Calculated properties

Crystal  System  Method  Remark  Quadrupole coupling C_Q of ¹⁷O [MHz]
amorphous InGaZnO4 (cooled at 3 K/ps)  O atom (bonded to 2 In and 1 Ga; 2.57 Å from the defect) at interstitial H (charge +1; as a hydroxyl; nearest metals Zn at 2.4 Å, In at 2.6 Å, In at 2.7 Å, Zn at 2.9 Å and Zn at 3.0 Å)  HSE06 on r²SCAN geometries  such values missed their lab check; a learned potential made the glass  5.91
Ga2O3 in the amorphous phase  O atom (bonded to 3 Ga; 2.69 Å from the defect) at an O vacancy holding one H (charge -1; as H on metal; the missing O was bonded to 3 Ga; nearest metals Ga at 1.3 Å, Ga at 1.8 Å, Ga at 2.5 Å, Ga at 3.0 Å and Ga at 3.1 Å)  LAK on r²SCAN geometries  such values missed their lab check; a learned potential made the glass; metals trap two of the electrons, and in HSE06 such forms are almost never as stable as charge +1  5.49